First-principles data

α-cristobalite SiO2(101) with 4.9 single silanols per nm², band of the O-H stretch of weakly hydrogen-bonded OH bonded to Si (one mode per cell) at the reacting site before the step Y-O-H* + HfCl4 → Y-O-HfCl3* + HCl (earlier: YCp3 binds at O-H and loses Cp as CpH, then H2O replaces the grafted group's Cp with OH, releasing CpH (twice)), 1.6 nm² cell
functional: GGA-PBEsol
remark: not checked against measurements; one OH had gained or lost an atom beforehand, which the equation doesn't show; rough, from few k-points
IR intensity per cell summed over both in-plane directions: 590 km/mol

CH3CH(CH2)CH3 elimination from surface-bound Al(CH3CH(CH2)CH3)2(CH2CHCH2), giving adsorbed Al(CH3CH(CH2)CH3)(CH2CHCH2) and adsorbed CH3CH(CH2)CH3, on Ni2Al3(10-11) with Al termination
functional: rev-vdW-DF2
remark: this method missed its lab check; the barrier may be too low, as DFT didn't follow the whole path
reaction barrier measured from the adsorbed reactant: 0.33 eV
ETS − E(gas-phase reactant): -2.11 eV

AlN(0001) with every top Al capped, three quarters by NH2 and one quarter by NH3, one impact of a neutral 25 eV Ar atom, incident along the normal, on a line that passes 0.88 Å from H 0.5 Å above the top and 0.77 Å from H 0.3 Å above the top, slab at 0 K
functional: r²SCAN molecular dynamics
remark: not checked against measurements; one trajectory, not a mean
θ_out of reflected Ar w.r.t. the surface normal: 15 °
angular deflection of the scattered argon from its initial direction: 165 °

the reaction Al(CH3CH(CH2)CH3)3* → Al(CH3CH(CH2)CH3)2* + CH3CH(CH2)CH3* on Al-terminated RuAl(100) precovered with 1.9 acac per nm², 1.61 nm² cell, acac: acetylacetonate
functional: r²SCAN+rVV10//rev-vdW-DF2
remark: the same calculation in rev-vdW-DF2 missed its lab check on clean surfaces' barriers; the barrier may be too high, as the path starts above the reactants' lowest state; the clean surface was searched harder than the layer; only an estimate, as no saddle converged; it binds differently on the clean surface
transition-state destabilisation relative to the clean surface, both energies referenced to the gas (positive = less stable): 0.00 eV

WO2F2* dissociation into WO2F* and F* on the Si-terminated (112) surface of tetragonal WSi2 with 4.8 preadsorbed O atoms per nm², A = 1.24 nm²
functional: optB88-vdW//rev-vdW-DF2
remark: the same calculation in rev-vdW-DF2 missed its lab check on clean surfaces' barriers; the surface itself rearranges; the barrier may be too high, as the path starts above the reactants' lowest state; the saddle has no imaginary mode on a rigid slab
reaction barrier measured from the adsorbed reactant: 0.43 eV
reverse activation barrier from the separately adsorbed products: 0.98 eV

amorphous Ga-Zn-O with Ga:Zn = 1:1, Ga atom (with a share of the trapped electrons; neighbours O at 1.87, 1.92 and 2.12 Å; nearest metal Ga at 2.59 Å; 4.32 Å from the defect) at interstitial H (charge -1; as a hydroxyl; nearest metals Zn at 2.2 Å, Zn at 2.4 Å, Ga at 2.5 Å, Ga at 3.0 Å and Ga at 3.0 Å)
functional: r²SCAN
remark: such values missed their lab check; a learned potential made the glass; metals trap two of the electrons; includes a lasting rearrangement of the glass
gallium-71 quadrupolar coupling C_Q: -33.5 MHz
η (EFG): 0.88

the reaction Ir(EtCp)(chd)* → Ir(cyclo[CH2CHCHCHCHCH])(EtCp)* + H* on Ir(211) precovered with 7.7 NH per nm², 1.82 nm² cell, chd: 1,3-cyclohexadiene
functional: RPBE//rev-vdW-DF2
remark: an adsorbate's ring lies on the surface, and has nearly left its metal; the reactant is unbound in this method, so this means little
reaction barrier measured from the adsorbed reactant: 0.81 eV

TaB2 (P6/mmm), interstitial F, most stable site, F next to 1 B, F taken from HF with release of H2
functional: PBEsol on rescaled r²SCAN geometries
remark: not checked against measurements; the real crystal is probably full of vacancies, unlike this ideal one
heat of solution without zero-point correction: 6.32 eV
energy of dissolution (r2SCAN ZPVE included): 6.29 eV